{"formula": "shorted FeCAP made of (111)-oriented Pca21 Hf0.5Zr0.5O2 and Ru(0001) electrodes", "case": "6 cation planes thick, ordered alloy, hcp Ru strained to fit the film, abrupt single-domain model, polarization counted from cubic fluorite, with 1/2 O removed and 1/2 F added for each outermost cation at its top interface, polarized away from the top interface, at the interface that the polarization points away from", "xc": "r2SCAN+rVV10", "remark": "not checked against measurements", "F(film)–Ru(electrode) contacts per unit interface area [per nm²]": 2.2, "shortest F(film)–Ru(electrode) distance [Å]": 2.09, "average contact length d_avg from fluorine in the film to ruthenium in the electrode [Å]": 2.09, "O(film)–Ru(electrode) contacts per unit interface area [per nm²]": 6.6, "shortest O(film)–Ru(electrode) distance [Å]": 2.10, "average contact length d_avg from oxygen in the film to ruthenium in the electrode [Å]": 2.28}